Calculated properties

monoclinic GeSi3C3Sn (Cm)
functional: DFT (LDA)
remark: doubtful: it includes the strain energy of another functional's geometry
formation energy from the elements: 0.27 eV per atom

orthorhombic La2AuCuSe4 (Pma2)
functional: BLYP
remark: doubtful: it includes the strain energy of another functional's geometry
formation energy from the elements: -1.27 eV per atom

TaVRu2 (P4/mmm)
functional: PET-OMat-S (machine-learned potential)
formation energy from the elements: -0.28 eV per atom

cubic cesium fluorosilicate (Fm-3m)
functional: AM05
remark: doubtful: it includes the strain energy of another functional's geometry
formation energy from the elements: -3.15 eV per atom
measured: formation enthalpy -2801 kJ/mol (298 K)

monoclinic Hf4ZnSn (C2/m)
functional: DFT (LDA)
formation energy from the elements: -0.25 eV per atom

hexagonal gallium(II) sulfide (P6_3mc)
functional: optB88-vdW
remark: doubtful: it includes the strain energy of another functional's geometry
formation energy from the elements: -0.78 eV per atom
measured: GaS (P63/mmc): formation enthalpy -209.3 kJ/mol, or -1.085 eV/atom (298 K)

ilmenite-type zinc metatitanate (R-3)
functional: DFT (PBEsol)
formation energy from the elements: -2.48 eV per atom
measured: formation enthalpy -309.1 kcal/mol, or -2.681 eV/atom (298 K)

cubic B4P3N (P-43m)
functional: DFT (PBE)
formation energy from the elements: -0.28 eV per atom

monoclinic Cd2HgZn5S8 (Pm)
functional: DFT (LDA)
formation energy from the elements: -0.73 eV per atom

Cd2ZnHgSe4 (Pc)
functional: DFT (PBE)
formation energy from the elements: -0.53 eV per atom

orthorhombic Ga2AlAsSb2 (Imm2)
functional: MACE-MPA-0 (machine-learned potential)
formation energy from the elements: -0.22 eV per atom

orthorhombic ScV2Ni2N5 (Cmmm)
functional: MACE-MPA-0 (machine-learned potential)
formation energy from the elements: -0.26 eV per atom